DFT results

Nb14VPt (P4/mmm, tetragonal), point defect Mo_Nb (site 1 of 5), substitution level 1/28 by HSE06 => electronic DOS in a window of about ±0.4 eV centered on the Fermi energy 0.866 states/eV per atom
Cr3C2 (Cmcm), Si substituting for C (6-fold site), 1 in 12 by AM05 (remark: doubtful: it includes the strain energy of another functional's geometry) => energy of substitution 3.63 eV
PuNiC2 (Amm2, orthorhombic), (010) slab, d_slab = 6.8 Å by rVV10 => surface energy 2.09 J m-2
Y2MnS4 (Cmc21), neutral S vacancy (site 3 of 4), 28-atom cell, from the pure elements by LDA (remark: not the ground state; doubtful: it includes the strain energy of another functional's geometry) => formation energy E_f 4.28 eV
Sc2GeSe4 (R3m, rhombohedral), point defect V_Sc^{0} (site 2 of 2), calculated in a cell of 28 atoms by rVV10 => electronic DOS in a window of about ±0.4 eV centered on the Fermi energy 0.285 states/eV per atom
Cd2Sn2PSb3 (C2, monoclinic) by HSE06 => theoretical largest gap near E_F 0.359 eV, theoretical energy gap between occupied and unoccupied states 0.359 eV
Ti4Ir2Co (R-3m, rhombohedral), point defect V_Ti^{0} (7-fold site), calculated in a cell of 28 atoms by PBEsol (remark: doubtful) => net μ_spin per cell 0.000 μB
Ca3MgN (Pm-3m, cubic), point defect O_N, substitution level 1/7 by LDA => electronic DOS in a window of about ±0.4 eV centered on the Fermi energy 0.666 states/eV per atom
Ti2Pt2Pd (P4/mbm, tetragonal), point defect H_i^{0}, 30 atoms per supercell, pure elements as reference by r2SCAN => formation energy E_f 0.08 eV
HfVS2Se2 (Cm, monoclinic), point defect v_S^{0} (next to 2 Hf and 1 V), calculated in a cell of 36 atoms by rVV10 => electronic DOS in a window of about ±0.4 eV centered on the Fermi energy 0.457 states/eV per atom, electron spin polarization in an energy window around E_F 79.76 %, net μ_spin per cell 8 μB, max. atomic spin moment m_s 1.463 μB
ordered Mg0.875Zn0.125 (P3m1, trigonal), point defect V_Mg^{0} (site 3 of 3), calculated in a cell of 72 atoms by r2SCAN => electronic DOS in a window of about ±0.4 eV centered on the Fermi energy 0.333 states/eV per atom
LuWO4Cl (P-1, triclinic), point defect V_Lu^{0}, calculated in a cell of 42 atoms by PBEsol => greatest distance moved by any host atom 1.522 Å